Calculated properties

We ran r2SCAN+rVV10 on the Mg_Sn defect in Heusler Co₂MnSn (1 in 8) and found that its energy of substitution is 1.33 eV.
We ran LDA on the O_N defect in C₃Hf₄MoN₂ (space group No. 166) (1 in 6) (remark: doubtful: it includes the strain energy of another functional's geometry) and found that its energy of substitution is -1.61 eV.
We ran r²SCAN on the W_Mo defect in Al₅Mo (space group No. 182) (1 in 6) and found that its energy of substitution is 0.52 eV.
We ran r2SCAN+rVV10 on Bi substituting for Nb (4-fold site) in Nb5Si3 (space group Fmmm) (1 in 20) and found that its energy of substitution is 5.84 eV.
We ran r²SCAN on the As_P defect (8-fold site) in HgP₂Sr₂ (space group No. 36) (1 in 12) and found that its energy of substitution is -0.17 eV.
We ran GGA-PBEsol on Al substituting for Ni (site 1 of 2) in CoPt3Ni2Si6 (space group P4mm) (1 in 8) and found that its energy of substitution is 2.20 eV.
When the Sn_Co defect in AlCoMn₂ (space group No. 216) (1 in 8) is calculated with SevenNet-l3i5 (machine-learned potential), the energy of substitution is 1.85 eV.
When the Zn_Nb defect in D022 NbPd₃ (1 in 9) is calculated with PET-OMat-S (machine-learned potential), the energy of substitution is 0.15 eV.
We ran GGA-PBEsol on the Ta_Ti defect in In₂Rh₃Ti (space group No. 123) (1 in 4) and found that its energy of substitution is 0.88 eV.
We ran PET-OMAD-S (machine-learned potential) on the Cu_Ti defect in NiAs-type STi (1 in 18) and found that its energy of substitution is 2.85 eV.
We ran r2SCAN+SOC on the Ga_Si defect in AgPt₅Si (space group No. 123) (1 in 4) and found that its energy of substitution is 1.11 eV.
We ran GGA-PBEsol on Ba substituting for Rb in Rb2PdAgF6 (space group I4/mmm) (1 in 6) and found that its energy of substitution is -2.87 eV.